First-principles data

Compound  Symmetry  Case  Method  Result
Ba2SiTe4  P21/m, #11  -  r²SCAN+rVV10  atomic volume 37.1 A^3/atom
Li2PbZnO4  I-4, #82  -  G0W0@r²SCAN  computed E_g (G0W0) 2.84 eV
CsSrPd3Sb3  C2/m, #12  -  r²SCAN+rVV10  theoretical density 7.14 g/cc; cohesion energy 3.76 eV atom⁻¹; electronic DOS g(E_F) 0.517 per eV per atom
BAs, doped with 10^16.3 cm⁻³ Be, grown at 900 °C with anion share 0.15 and 10^−3 bar of hydrogen, annealed at 900 °C  -  -  VASP (PBEsol with hybrid band edges)  decimal logarithm of the hole number density per cubic centimetre 16.29; dopant chemical potential relative to saturation -1.13 eV
Ho2RhSi3(10-11) surface  P63/mmc, #194  -  r2SCAN  vacuum work function 3.86 eV
RbScCl2F2  P4/mmm, #123  no spin  r2SCAN  theoretical density 2.85 g/cc; cohesion energy 4.74 eV atom⁻¹
MnAl12(110) surface  Im-3, #204  -  r2SCAN  surface energy per unit area 1.25 J m⁻²
Rh2Ge(012) surface  Pnma, #62  -  r2SCAN  vacuum work function 4.73 eV
La5Tl3  P63/mcm  (0001) surface  PBE  surface energy per unit area 0.69 J m⁻²
double perovskite Nd2ZnTiO6  -  -  r2SCAN  formation energy per atom -3.23 eV atom⁻¹
Ca2MgH6  I4/mmm, #139  -  PBEsol  atomic volume 10.6 A^3/atom
SnICl  P4/nmm, #129  -  r²SCAN+rVV10  formation energy per atom -0.84 eV atom⁻¹
ZrPdAu  P4/mmm, #123  -  r²SCAN+rVV10  magnetic moment 0.00 μB per atom
NaPd3H2  P-3m1  -  r²SCAN+rVV10  formation energy per atom -0.10 eV atom⁻¹
KZrSe2  R-3m, #166  -  PBE  atomic volume 25.8 A^3/atom
TiP  P63/mmc, #194  -  PBEsol  computed band gap E_g 0.00 eV